Simulation summary

Calculations on the (0001) face of 1T-CrS2 with r2SCAN+rVV10 yield a work function of 6.51 eV.
Calculations on the (10-10) surface of Hf6OsBi2 (P-62m) with r2SCAN yield a work function of 3.88 eV.
With r2SCAN, we obtain for the (10-10) face of hexagonal MgZnSn (P6_3mc) a work function of 3.49 eV.
With r2SCAN+rVV10, we obtain for the (111) face of tetragonal DySe2 (P4/nmm) a work function of 4.72 eV.
Calculations on the (100) surface of MoRh2 (Cmcm) with r2SCAN yield a work function of 4.38 eV.
With r2SCAN+rVV10, we obtain for the (0001) face of rhombohedral In3Se4 (R-3m) a work function of 4.19 eV.
Calculations on the (221) face of A15 Nb3Te with r2SCAN yield a work function of 3.69 eV.
With r2SCAN, we obtain for the (10-10) face of hexagonal Mg6GaSn2 (P-62m) a work function of 3.86 eV.
Calculations on the (101) face of orthorhombic ScOsB2 (Pnma) with r2SCAN yield a work function of 3.06 eV.
Calculations on the (10-10) surface of Os2B3 (P63/mmc) with r2SCAN yield a work function of 5.17 eV.
Calculations on the (131) face of orthorhombic Nb5Sn (Cmmm) with r2SCAN yield a work function of 4.45 eV.
With r2SCAN, we obtain for the (210) face of cubic HfNb2Mo (F-43m) a work function of 3.86 eV.
Calculations on the (11-2) face of monoclinic Zr2NiGe (P2_1/m) (no spin) with r2SCAN yield a work function of 4.09 eV.
With r2SCAN, we obtain for the (100) face of orthorhombic Y6Ir5 (Immm) a work function of 3.38 eV.
With r2SCAN+rVV10, we obtain for the (101) face of monoclinic Ca3CuAg (P2_1/m) a work function of 2.64 eV.
With r2SCAN, we obtain for the (111) surface of rock-salt VH (Fm-3m) a work function of 4.57 eV.
With r2SCAN, we obtain for the (110) face of tetragonal Nb4ReAl3 (I4/mcm) a work function of 4.19 eV.
With r2SCAN+rVV10, we obtain for the (20-21) face of hcp Sc a work function of 3.54 eV. In experiments on Sc (hcp, P63/mmc), the work function is 3.5 eV.
Calculations on the (11-2) face of triclinic Cu13Si2 (P-1) with r2SCAN yield a work function of 4.91 eV.
With r2SCAN, we obtain for the (132) face of orthorhombic Y2Si (Cmcm) a work function of 3.01 eV.
With r2SCAN, we obtain for the (10-10) surface of Nb4SiC2 (P63/mmc) a work function of 3.96 eV.
With PBEsol, we obtain for the (011) surface of Ni8GaAs2 (Immm) (no spin) a work function of 4.70 eV.
Calculations on the (01-15) face of rhombohedral Co3Ga2Ge2 (R-3m) (no spin) with r2SCAN+rVV10 yield a work function of 4.59 eV.
Calculations on the (111) surface of Ca5Sn3O (I4/mcm) with r2SCAN yield a work function of 2.99 eV.
With r2SCAN, we obtain for the (100) face of tetragonal Sc4Ir3Zn (I4/mmm) a work function of 3.94 eV.
Calculations on the (312) face of triclinic Ta7Nb8PbC16 (P-1) with r2SCAN yield a work function of 3.55 eV.
Calculations on the (131) face of orthorhombic ThCo2Ni3 (Cmmm) with r2SCAN yield a work function of 3.93 eV.
With r2SCAN, we obtain for the (111) face of tetragonal FeCo3Ga4 (P4/mmm) a work function of 4.66 eV.
With r2SCAN+rVV10, we obtain for the (010) face of orthorhombic ScGe2 (Cmcm) a work function of 4.93 eV.
Calculations on the (116) face of tetragonal NaPd2Ag (I4/mmm) with r2SCAN yield a work function of 3.67 eV.
With r2SCAN, we obtain for the (101) face of tetragonal HfZnAl2 (P4/mmm) a work function of 4.06 eV.
Calculations on the (130) face of orthorhombic Zr3CBi (Cmcm) with r2SCAN yield a work function of 3.79 eV.